Formula	Space group	System	Functional	Remark	Result
Co (cobalt metal)	P6_3/mmc	step running along the [-12-10] direction on the (10-10) facet, average over 8-fold coordinated Co atoms (cutoff 2.92 Å) on the unreconstructed (40-41) vicinal surface, monolayer-high steps, 15.8 Å wide terraces with closely spaced top two planes, PBEsol minimum-energy edge termination with 8-fold coordinated Co as its least coordinated atom	PBEsol	-	outward relaxation perpendicular to the vicinal surface relative to the bulk-terminated position -0.08 Å; average bond length change relative to bulk -1.2 %; occupied d-band center relative to the Fermi level -2.04 eV; atomic magnetic moment 1.76 μB
HfO2 (hafnium(IV) oxide)	Pca2_1	H–N defect pair (H_i–N_O), charge -1, spin 1/2, on the O site with 3 Hf at a mean 2.10 Å, about C1 symmetry, nucleus: O with 1 H at 2.00 Å and 4 Hf at 2.12 to 2.24 Å, 2.21 Å from the atom with the most spin	PBEsol on HSE06 geometries	this charge is never the stable one; the electron may be partly the host's own; the sign means little, as η is near 1	¹⁷O quadrupolar coupling constant C_Q 1.00 MHz
a-InGaZnO (In:Ga:Zn = 3:1:1)	-	O atom (bonded to 1 In and 2 Ga; to 2 In and 2 Ga without the defect; 3.22 Å from the defect) at an O vacancy with one H 2.7 Å away (charge -1; as H on metal; the missing O was bonded to 2 In and 1 Ga; the metals nearest to the vacant site are In at 1.5 Å, Ga at 1.7 Å, In at 2.9 Å, Zn at 3.2 Å and In at 3.3 Å)	r2SCAN	not checked against measurements; a learned potential made the glass; metals trap two of the electrons, and in HSE06 such forms are almost never as stable as charge +1; includes a lasting rearrangement of the glass; without the cell's charged background, about 0.2 eV higher per unit of positive charge; with the core hole its sign may differ	O 1s binding energy shift without final-state effects, relative to the O average in the defect-free film 0.49 eV; O 1s binding energy shift in the initial-state approximation, relative to the same atom without the defect -0.12 eV
splitting of AlH(CH3)2* into AlH(CH3)* and CH3* on the aluminum-terminated (110) face of Al3Ti already carrying 10.0 adsorbed chlorine atoms per square nanometer	-	periodic surface cell of 1.4 square nanometres	rev-vdW-DF2	this method missed its lab check on clean surfaces' barriers; the layer has a lower arrangement that the search missed; the surface itself rearranges; may include a further rebuilding of the surface; any barrier to entering the layer is left out; only an estimate, as no saddle converged	E_TS relative to the gas-phase reactant -0.29 eV
alpha-aluminum(III) oxide	-	Al-site C (C_Al), M_tot = 1 μ_B at q = -2, M_tot = 2 μ_B at q = -3	HSE06	one charge is never the lowest (negative U); the spin is unsure; such energies were too low in their lab check	vertical transition energy for radiative electron capture, initial charge state -2 0.27 eV; vertical photoionization energy for electron emission from charge state -3 3.69 eV; E_em for hole capture at q = -3 (vertical, if radiative) 4.42 eV; vertical valence-band-to-defect transition energy, initial charge -2 7.84 eV
amorphous InGaO_x (In/Ga = 1/2)	-	O atom (bonded to 3 Ga; 3.88 Å from the defect) at interstitial H (charge -1; as H on metal; nearest metals Ga at 1.6 Å, Ga at 2.0 Å, Ga at 2.9 Å, Ga at 3.0 Å and In at 3.1 Å)	r2SCAN	not checked against measurements; a learned potential made the glass; usually not the lowest form at this charge; without the cell's charged background, about 0.2 eV higher per unit of positive charge; with the core hole its sign may differ	O 1s binding energy shift without final-state effects, relative to the O average in the defect-free film 0.56 eV; O 1s binding energy shift in the initial-state approximation, relative to the same atom without the defect -0.19 eV
surface reaction Rh(CH2CHCH2)2_ads → Rh(CH2CHCH2)(CH2CHCH)_ads + H_ads on single-crystal Rh(100)	-	-	rev-vdW-DF2	-	d(C–H) at the transition state for the bond being cleaved 1.61 Å; modulus of the imaginary harmonic frequency of the transition structure on a rigid slab 781 1/cm; net atomic Bader charges summed over the adsorbate in the transition state -0.28 e; ZPE correction to E_a,fwd -0.11 eV
an O vacancy near the interface of monoclinic HfO2(001) on amorphous SiO2	-	6.0 Å into the amorphous SiO2 from interface 1, total charge 0, reaction: Si-Si + NH3 → Si-NH2 + H-Si	HSE06	one path at one site in one model; not checked against measurements	forward activation energy 1.97 eV; reverse reaction barrier 2.18 eV; E_FS − E_IS -0.21 eV
Pd2Si	P-62m	Re migration by the vacancy mechanism, on Pd's site, paired with a vacancy of Pd, rich limits set by the pure elements or spontaneous vacancies, ignoring other compounds	PBEsol on r²SCAN geometries	the same calculation in r2SCAN missed its lab check; diffusion in real samples may be far faster	activation energy of diffusion with equilibrium vacancies, Pd-rich 3.05 eV; activation energy of diffusion with equilibrium vacancies, Si-rich 1.90 eV
gas-phase reaction YCl3(py) → YCl3 + pyridine	-	py: pyridine	a collision-limit estimate on r²SCAN-D4//PBE0-D3(BJ)	not checked against measurements	upper bound on log10(k∞/s⁻¹) at 200 °C 0.9
reaction ScCp2Cl* → ScCp2* + Cl* on Al/Sc-terminated Al3Sc(111) precovered with 10.3 Sc per nm²	-	periodic surface cell of 2.03 square nanometres	RPBE//rev-vdW-DF2	the program warned about an electronic state; it binds differently on the clean surface	ΔE_TS relative to the clean surface (gas-phase reference for both) -1.51 eV
SiC (carborundum)	F-43m	interstitial Si at the core of the pure-edge Lomer dislocation with C core atoms, Burgers vector 1/2⟨110⟩, line along ⟨110⟩, glide plane (001), core structure: 5/7 ring, one defect per 12.3 Å of line	dielectric-dependent r²SCAN hybrid on r²SCAN geometries	the same calculation in r2SCAN missed its lab check in Si; may be much too strong, as the cell's other dislocations add to the shear; an electronic state is unsure; the crystal between the cell's cores is strongly sheared	E_b to the dislocation (E_b > 0 attractive), E_F at midgap, q_core = 0, q_bulk = +3 3.92 eV